DFT results

| formula | symmetry | theory | saturation magnetic polarisation Js [T] | spin polarization at the Fermi level [%] |
|---|---|---|---|---|
| monoclinic Li5Ni4CoO10 | #12 | r2SCAN+U | 0.28 | 100 |